DFT results

MgCp2 adsorbed on bare monoclinic HfO2(001), adsorbed without dissociation, 0.95/nm² / r²SCAN+rVV10 (remark: partly dissociated, with a bond stretched by over 18%; the surface is metastable, as it has a lower form; a bond of the surface opens) / min. d(C–Hf), adsorbate C to surface Hf 2.42 Å / min. d(Mg–O), adsorbate Mg to surface O 2.00 Å / largest change in Mg-C bond length on adsorption 1.486 Å / largest change in d(C–C) from the free to the adsorbed molecule -0.035 Å / largest change in C-H bond length on adsorption 0.017 Å
cyclo[CCH2CHCHCH] adsorbed on Hf/N-terminated HfN(100) / rev-vdW-DF2 / minimum bond length from adsorbed-species carbon to surface hafnium 2.27 Å / longest C-C bond length in the adsorbate 1.55 Å